r2SCAN+U gives SrCo2(AsO4)2 in P-3 a shear modulus of 20 GPa and a Young's modulus of 56 GPa. HSE06 predicts that Ca2Fe2N3 in No. 12 has a calculated band gap of 1.40 eV. r2SCAN+rVV10 gives InAl2N3 in No. 36 a lattice thermal conductivity in its best direction at 300 K by the Boltzmann equation in r2SCAN of 67.96 W/(m K). r2SCAN+rVV10 predicts that Ag2HgSiTe4 in No. 82 (temperature: 300) has a lattice thermal conductivity along c at 300 K by the Boltzmann equation in r2SCAN of 0.37 W/(m K). r2SCAN predicts that the (321) surface of Sc4ZnAl3 in No. 229 has a surface energy of 1.55 J/m2. HSE06 gives Gd3ZnAlS7 in P63 (temperature: 300) a share of the heat-carrying phonons' scattering that is by four-phonon collisions at 300 K by the Boltzmann equation in HSE06 of 28.4 % and a free path beyond which half of the heat is carried at 300 K by the Boltzmann equation in HSE06 of 14.4 nm. r2SCAN predicts that Sc5Ir4Si10 in No. 127 has a spin polarisation of the current, negative for the minority spin of 0.00 %, a lowest plasma frequency of any direction of 1.93 eV, a highest plasma frequency of any direction of 4.08 eV, a resistivity times mean free path of 24.2 10⁻¹⁶ Ω m², a resistivity times mean free path, along the best axis of 12.6 10⁻¹⁶ Ω m² and a resistivity times mean free path, along the worst axis of 45.2 10⁻¹⁶ Ω m². r2SCAN with independent particles and HSE06's gap, at long wavelengths gives BaGa2As2 in No. 14 a long-wave birefringence by independent particles of 0.221 and a long-wave refractive index by independent particles of 3.39. r2SCAN gives mayenite electride (Ca6Al7O16) a density of 2.64 g/cm³, an energy above competing phases of 0 meV/atom, a cohesive energy of 6.14 eV/atom and a states at Fermi level of 0.07 per eV per atom. r2SCAN+rVV10 predicts that Bi4Te in No. 164 (remark: without scattering by electrons; metallic, and in good metals electrons carry most of the heat; the lattice part leaves out scattering by electrons, so may be too high) has a lattice thermal conductivity along a at 300 K by the Boltzmann equation in r2SCAN of 2.10 W/(m K), a lattice thermal conductivity along b at 300 K by the Boltzmann equation in r2SCAN of 2.10 W/(m K), a lattice thermal conductivity along c at 300 K by the Boltzmann equation in r2SCAN of 0.73 W/(m K), a mean lattice thermal conductivity with one isotope of each element at 300 K by the Boltzmann equation in r2SCAN of 1.64 W/(m K) and a lattice thermal conductivity in its best direction at 300 K by the Boltzmann equation in r2SCAN of 2.10 W/(m K). r2SCAN+U gives TlMoF4 in No. 15 a formation energy of -2.55 eV/atom. r2SCAN's bands fitted to HSE06's (with spin-orbit coupling) gives TlBr2 in No. 52 a band gap of the bands used, in HSE06 with spin-orbit coupling of 2.78 eV. r2SCAN gives SbTe2 in No. 164 a root-mean-square Fermi velocity of 10.58 10⁵ m/s, a plasma frequency along a of 6.94 eV, a plasma frequency along b of 6.94 eV, a plasma frequency along c of 8.13 eV and a mean plasma frequency within the layers in r2SCAN of 6.94 eV. r2SCAN+U gives SrV4O9 in No. 85 (remark: without LO-TO splitting) a highest zone-center phonon of 1035 cm-1. derived from AMSET without the carriers' screening of phonons (r2SCAN's bands fitted to HSE06's, with spin-orbit coupling), and from the phonons' Boltzmann equation (r2SCAN) gives Cu2BeSnTe4 in I-4 a peak figure of merit with holes at 600 K for the lattice scaled from 300 K of 0.442. r2SCAN predicts that HfTiZnN in No. 186 has a bulk modulus of 150 GPa. strained cells' stresses (r2SCAN) predicts that RbZn(SO4)Cl in P21/c has a longitudinal modulus, as AMSET was given it of 35 GPa. Boltzmann equation in r2SCAN+rVV10 gives MnSb2Se4 in C2/m a share of the lattice thermal conductivity that is tunnelling between modes at 300 K by the Boltzmann equation in r2SCAN of 17.00 % and a mean width of the phonons, as a share of their frequency, at 300 K by the Boltzmann equation in r2SCAN of 3.60 %. Boltzmann equation in the hybrid HSE06 predicts that CuMnTeO6 in No. 7 (temperature: 300) (remark: without scattering by spins) has a mean lattice thermal conductivity in HSE06 at 300 K of 12.96 W/(m K), a lattice thermal conductivity in its worst direction at 300 K by the Boltzmann equation in HSE06 of 10.70 W/(m K) and a ratio of the best direction's lattice thermal conductivity to the worst's at 300 K by the Boltzmann equation in HSE06 of 1.50. r2SCAN predicts that CoPt3Bi8 in P2/m has a resistivity at 300 K of 19.8 μΩ cm. r2SCAN predicts that ordered Mg0.2Zn0.8O in No. 156 has a lattice thermal conductivity along a at 300 K by the Boltzmann equation in r2SCAN of 35.78 W/(m K), a lattice thermal conductivity along b at 300 K by the Boltzmann equation in r2SCAN of 35.78 W/(m K), a lattice thermal conductivity along c at 300 K by the Boltzmann equation in r2SCAN of 19.00 W/(m K), a free path beyond which half of the heat is carried at 300 K by the Boltzmann equation in r2SCAN of 76.7 nm, a mean lattice thermal conductivity with one isotope of each element at 300 K by the Boltzmann equation in r2SCAN of 33.07 W/(m K) and a share of the heat-carrying phonons' scattering that is by four-phonon collisions in r2SCAN at 300 K of 9.1 %. r2SCAN predicts that Al2GeTe in No. 122 has a density of 3.94 g/cm³, an energy above competing phases of -5 meV/atom and a cohesive energy of 3.60 eV/atom. AMSET without the carriers' screening of phonons (r2SCAN's bands fitted to HSE06's, with spin-orbit coupling) predicts that gamma-Ca2GeO4 has a mobility of electrons at 900 K by AMSET of 6 cm²/(V s), a peak power factor with electrons at 900 K by AMSET of 2.0 μW/(cm K²), a Seebeck coefficient with 10¹⁹ electrons per cm³ at 900 K by AMSET of -323 μV/K, a peak figure of merit with electrons at 900 K for an assumed lattice of 0.15, a mobility of electrons at 900 K by AMSET along the second-best axis of 6 cm²/(V s) and a rate at which polar phonons scatter electrons in the pure crystal at 900 K of 555.9 per ps. r2SCAN gives MgAuGa in No. 189 a density of 9.11 g/cm³, an energy above competing phases of -34 meV/atom, a cohesive energy of 3.11 eV/atom and a states at Fermi level of 0.27 per eV per atom. r2SCAN predicts that YMg4Pd in No. 51 has a bulk modulus of 53 GPa. r2SCAN predicts that GdNiGa3 in No. 107 has a density of 8.06 g/cm³, an energy above competing phases of -2 meV/atom, a cohesive energy of 4.06 eV/atom and a states at Fermi level of 0.42 per eV per atom. r2SCAN+rVV10 predicts that LaZnGeH in No. 156 has a lattice thermal conductivity in its best direction at 300 K by the Boltzmann equation in r2SCAN of 10.93 W/(m K). HSE06 gives Cu2ZnBr4 in No. 111 a magnetic moment of 0.00 μB/atom. r2SCAN predicts that Co3Pd4 in No. 12 has a magnetic moment of 1.07 μB/atom. r2SCAN predicts that ordered Ga0.5Al0.5N in No. 33 (temperature: 300) has a lattice thermal conductivity along c at 300 K by the Boltzmann equation in r2SCAN of 111.11 W/(m K). Meep, on r2SCAN with the gap of HSE06 predicts that BaCd(CO3)2 in No. 148 has a wire grid's extinction ratio at 193 nm of 0.9 dB and a wire grid's transmittance at 193 nm of 91 %. r2SCAN predicts that the (11-23) surface of ordered MgTe0.25Se0.75 in No. 160 has a surface energy of 0.59 J/m2.